HSE06 run on orthorhombic magnesium zinc oxide MgZnO2 in Pmc21, Ge at the Zn position (GeZn), atomically ordered alloy (remark: this charge state isn't settled) finished: shortest Ge–O separation, defect charge +2 = 1.77 Å, displacement of Ge from the lattice site in charge state +2 = 0.01 Å, shortest Ge–O separation, defect charge 0 = 1.92 Å, displacement of Ge from the lattice site in charge state 0 = 0.06 Å